{"compound": "CuNaCl4", "space_group": "P21/c, #14", "method": "r2SCAN+rVV10 shifted to the HSE06 gap", "principal index of refraction at λ = 589 nm with vibration direction 14° from c": 2.59, "refractive index along the b axis at 589 nm": 2.70, "refractive index n at 41° from [100] (λ = 589 nm)": 4.17}
{"compound": "CeAl4C4", "space_group": "I4/m", "method": "r2SCAN shifted to the HSE06 gap", "refractive index for 589 nm light polarised normal to the c axis": 3.62, "refractive index for 589 nm light polarised parallel to the c-axis": 3.54}
{"compound": "ilmenite-type MnCoO3", "method": "r2SCAN+U shifted to the HSE06 gap", "refractive index for 589 nm light polarised normal to the c axis": 2.97, "refractive index for 589 nm light polarised parallel to the c-axis": 2.77}
{"compound": "DyPrNa2O4", "space_group": "I-4m2, #119", "method": "r2SCAN shifted to the HSE06 gap", "refractive index for 589 nm light polarised normal to the c axis": 1.87, "refractive index for 589 nm light polarised parallel to the c-axis": 1.90}
{"compound": "C11H12F3NO2", "space_group": "P21, #4", "method": "r2SCAN+rVV10 shifted to the HSE06 gap", "refractive index n at 27° from [100] (λ = 589 nm)": 1.59, "refractive index along the b axis at 589 nm": 1.71, "principal index of refraction at λ = 589 nm with vibration direction 36° from c": 1.72}
{"compound": "C6H6Cl2CuN4", "space_group": "P-1, #2", "method": "r2SCAN+rVV10 shifted to the HSE06 gap", "refractive index n at 19° from [100] (λ = 589 nm)": 1.56, "principal index of refraction at λ = 589 nm with vibration direction 30° from c": 1.83, "n (λ = 589 nm, E at 53° to b)": 2.02}
{"compound": "TaSr2KO5", "space_group": "Immm, #71", "method": "r2SCAN shifted to the HSE06 gap", "index of refraction for a-polarized light (589 nm)": 1.89, "refractive index along the b axis at 589 nm": 1.89, "refractive index for 589 nm light polarised parallel to the c-axis": 1.96}
{"compound": "Sb2OSe2", "space_group": "Cmc21, #36", "method": "r2SCAN shifted to the HSE06 gap", "index of refraction for a-polarized light (589 nm)": 4.90, "refractive index along the b axis at 589 nm": 4.81, "refractive index for 589 nm light polarised parallel to the c-axis": 4.36}
{"compound": "C18H15N3O", "space_group": "P21", "method": "r2SCAN+rVV10 shifted to the HSE06 gap", "refractive index n at 45° from [100] (λ = 589 nm)": 1.68, "refractive index along the b axis at 589 nm": 1.85, "principal index of refraction at λ = 589 nm with vibration direction 31° from c": 2.23}
{"compound": "Cs3Ba2PaS6", "space_group": "C2/m", "method": "r2SCAN+rVV10 shifted to the HSE06 gap", "n(589 nm, E ⊥ ab)": 2.12, "refractive index along the b axis at 589 nm": 2.16, "index of refraction for a-polarized light (589 nm)": 2.16}
{"compound": "NpZnBa2S5", "space_group": "Cmc21, #36", "method": "r2SCAN+rVV10 shifted to the HSE06 gap", "index of refraction for a-polarized light (589 nm)": 2.48, "refractive index along the b axis at 589 nm": 2.43, "refractive index for 589 nm light polarised parallel to the c-axis": 2.33}
{"compound": "V2Eu2BaO8", "space_group": "R-3m, #166", "method": "r2SCAN shifted to the HSE06 gap", "refractive index for 589 nm light polarised normal to the c axis": 3.42, "refractive index for 589 nm light polarised parallel to the c-axis": 3.38}
{"compound": "NbTlO4", "space_group": "P2/c, #13", "method": "r2SCAN shifted to the HSE06 gap", "refractive index along the b axis at 589 nm": 2.33, "refractive index for 589 nm light polarised parallel to the c-axis": 2.40, "index of refraction for a-polarized light (589 nm)": 2.50}
{"compound": "NbTlB2O6", "space_group": "Pna21, #33", "method": "r2SCAN shifted to the HSE06 gap", "index of refraction for a-polarized light (589 nm)": 2.00, "refractive index along the b axis at 589 nm": 1.98, "refractive index for 589 nm light polarised parallel to the c-axis": 1.97}
{"compound": "B2S3", "space_group": "P21/c, #14", "method": "r2SCAN+rVV10 shifted to the HSE06 gap", "refractive index n at 25° from [100] (λ = 589 nm)": 1.84, "principal index of refraction at λ = 589 nm with vibration direction 17° from c": 2.43, "refractive index along the b axis at 589 nm": 2.58}
{"compound": "Al2RbCsF8", "space_group": "R-3, #148", "method": "r2SCAN shifted to the HSE06 gap", "refractive index for 589 nm light polarised normal to the c axis": 1.36, "refractive index for 589 nm light polarised parallel to the c-axis": 1.35}